Simulation summary

crystal; symmetry; case; theory; remark; result; expt.
(11-20)-oriented trigonal PdNiIn3 surface; P3m1; 8.9 Å thick; DFT-PBE; -; theoretical E_gap 0.00 eV; -
NiSi; Pmmn; (001) surface, 4.7 Å film; DFT-PBEsol; doubtful; electronic DOS in a window of about ±0.2 eV centered on the Fermi energy 0.355 states/eV per atom; -
(110)-oriented tetragonal TaTiC2 surface; P4/mmm; 8.8 Å thick; revPBE; -; electron work function 3.45 eV; -
(11-20)-oriented rhombohedral CoZnTe2 surface; R3m; 6.2 Å thick; MACE-MPA-0 (machine-learned potential); -; surface formation energy 0.22 J m⁻²; -
CoCuAl; F-43m; (110) surface, 7.9 Å film; DFT-PBEsol; doubtful: the cells may differ in a second way, such as a distortion that only some of them made, so their differences needn't come from the stated change; magnetic moment per atom 0.17 Bohr magnetons per atom; -
germanium selenide (GeSe); -; Sb on the Se site in a sheet, site fraction 1/18; DFT-PBE; -; electron work function 4.59 eV; -
lanthanum (La); -; thin (0001)-oriented layer, thickness ≈ 9 Å; DFT (r2SCAN); -; electronic DOS in a window of about ±0.2 eV centered on the Fermi energy 1.940 states/eV per atom; -
CsY2CAs; P4mm; N substituting for C, 1 in 6; vdW-DF-C09; -; "theoretical maximum gap around the Fermi energy 0.347 eV; theoretical energy of the lowest unoccupied state relative to the highest occupied state 0.000 eV"; -
monoclinic ordered SnS0.5Se1.5; P2/m; Sb on the Sn site (site 3 of 4), 12.5% Sb substitution; r2SCAN+D3(BJ); -; "lattice constant a 6.561 Å; lattice parameter b 3.802 Å; unit cell dimension c 12.33 Å; ⟨d⟩ from the doped site to its 6 NNs 2.697 Å; lattice volume change on a per-atom basis 0.516 %"; -
(110)-oriented orthorhombic ordered NiGe0.5Si0.5 surface; Pmm2; 4.5 Å thick; DFT-PBEsol; -; surface formation energy 1.06 J m⁻²; -
rhombohedral indium sulfide (In2S3); R-3c; -; WC; -; formation energy -0.64 eV atom⁻¹; In2S3 (I41/amd): formation enthalpy = -355.8 kJ/mol (298 K)
CeB6; Pm-3m; -; WC; doubtful; "electronic DOS in a window of about ±0.2 eV centered on the Fermi energy 1.037 states/eV per atom; spin polarisation in the vicinity of the Fermi level 93.39 %"; -